Relaxed structures from a DFT study of the reaction Ga(CH3)3(g) → Ga(CH3)2* + CH3* (dissociative adsorption; the two halves go to the two atoms of one dimer) at whichever two nearby dimer atoms give the lowest path (bare Si and bare Si) on clean Si(001)-2×1

They can include metastable forms and reference structures, such as a clean host or a free molecule. Learned potentials proposed many of the starting structures, and made any amorphous part.

A slab (C3GaH41Si112), relaxed in r2SCAN+rVV10 with the first 64 atoms held:
157
Lattice="15.3748 0 0 0 15.3748 0 0 0 27.5" pbc="T T F"
H 1.922 0.789 6
H 5.766 0.789 6
H 9.609 0.789 6
H 13.453 0.789 6
H 1.922 3.055 6
H 5.766 3.055 6
H 9.609 3.055 6
H 13.453 3.055 6
H 1.922 4.633 6
H 5.766 4.633 6
H 9.609 4.633 6
H 13.453 4.633 6
H 1.922 6.899 6
H 5.766 6.899 6
H 9.609 6.899 6
H 13.453 6.899 6
H 1.922 8.476 6
H 5.766 8.476 6
H 9.609 8.476 6
H 13.453 8.476 6
H 1.922 10.742 6
H 5.766 10.742 6
H 9.609 10.742 6
H 13.453 10.742 6
H 1.922 12.32 6
H 5.766 12.32 6
H 9.609 12.32 6
H 13.453 12.32 6
H 1.922 14.586 6
H 5.766 14.586 6
H 9.609 14.586 6
H 13.453 14.586 6
Si 1.922 1.922 6.968
Si 5.766 1.922 6.968
Si 9.609 1.922 6.968
Si 13.453 1.922 6.968
Si 1.922 5.766 6.968
Si 5.766 5.766 6.968
Si 9.609 5.766 6.968
Si 13.453 5.766 6.968
Si 1.922 9.609 6.968
Si 5.766 9.609 6.968
Si 9.609 9.609 6.968
Si 13.453 9.609 6.968
Si 1.922 13.453 6.968
Si 5.766 13.453 6.968
Si 9.609 13.453 6.968
Si 13.453 13.453 6.968
Si 0 1.922 8.327
Si 3.844 1.922 8.327
Si 7.687 1.922 8.327
Si 11.531 1.922 8.327
Si 0 5.766 8.327
Si 3.844 5.766 8.327
Si 7.687 5.766 8.327
Si 11.531 5.766 8.327
Si 0 9.609 8.327
Si 3.844 9.609 8.327
Si 7.687 9.609 8.327
Si 11.531 9.609 8.327
Si 0 13.453 8.327
Si 3.844 13.453 8.327
Si 7.687 13.453 8.327
Si 11.531 13.453 8.327
Si 3.872 0.003 9.687
Si 7.645 -0.001 9.69
Si 11.567 -0.001 9.677
Si 15.329 0.002 9.67
Si 3.892 3.844 9.676
Si 7.649 3.844 9.678
Si 11.562 3.842 9.698
Si 15.338 3.843 9.695
Si 3.882 7.686 9.69
Si 7.661 7.692 9.704
Si 11.574 7.689 9.677
Si 15.334 7.686 9.672
Si 3.888 11.531 9.671
Si 7.649 11.529 9.673
Si 11.571 11.53 9.69
Si 15.34 11.53 9.69
Si 1.901 0.003 10.939
Si 9.614 0.003 10.945
Si 1.941 3.845 10.94
Si 1.907 7.684 10.938
Si 1.94 11.53 10.938
Si 9.6 11.512 10.94
Si 9.593 3.856 10.957
Si 9.639 7.691 10.967
Si 5.754 0.013 11.144
Si 13.453 0.008 11.118
Si 5.77 3.855 11.13
Si 13.458 7.676 11.119
Si 5.768 11.524 11.119
Si 13.451 3.845 11.158
Si 5.762 7.679 11.154
Si 13.457 11.525 11.153
Si 9.607 13.438 12.248
Si 1.918 1.923 12.268
Si 9.602 1.921 12.277
Si 1.924 5.765 12.271
Si 9.594 5.769 12.291
Si 1.926 9.607 12.263
Si 9.612 9.624 12.301
Si 1.917 13.453 12.261
Si 5.76 1.941 12.547
Si 5.764 9.616 12.54
Si 13.469 9.583 12.538
Si 5.734 13.448 12.517
Si 13.467 13.471 12.528
Si 13.447 1.909 12.553
Si 5.789 5.755 12.565
Si 13.443 5.776 12.554
Si 7.758 13.417 13.748
Si 0.102 1.809 13.803
Si 11.416 1.816 13.805
Si 3.735 2.042 13.802
Si 7.776 2.065 13.814
Si 3.749 5.653 13.798
Si 7.82 5.744 13.813
Si 0.102 5.875 13.799
Si 11.42 5.878 13.814
Si 11.471 9.438 13.823
Si 0.113 9.488 13.799
Si 7.793 9.578 13.773
Si 3.74 9.716 13.795
Si 3.728 13.346 13.796
Si 0.106 13.567 13.799
Si 11.438 13.565 13.763
Si 2.86 0.008 14.53
Si 8.669 0.043 14.525
Si 0.98 3.844 14.534
Si 10.535 3.856 14.531
Si 2.866 7.682 14.529
Si 0.975 11.527 14.527
Si 10.706 11.493 14.498
Si 8.408 7.682 15.038
Si 8.39 11.521 14.998
Si 8.316 3.886 15.232
Si 3.2 11.529 15.25
Si 10.888 15.36 15.244
Si 0.638 0 15.262
Si 3.203 3.849 15.264
Si 0.643 7.682 15.259
Si 10.844 7.666 15.267
C 7.584 7.718 16.742
H 6.511 7.904 16.654
H 7.725 6.763 17.252
H 8.027 8.49 17.38
Ga 8.046 11.256 17.371
H 5.495 11.216 17.55
H 10.199 9.921 17.741
C 6.302 11.614 18.167
H 6.153 12.696 18.227
C 9.658 10.675 18.317
H 10.321 11.539 18.426
H 6.23 11.2 19.173
H 9.442 10.281 19.31
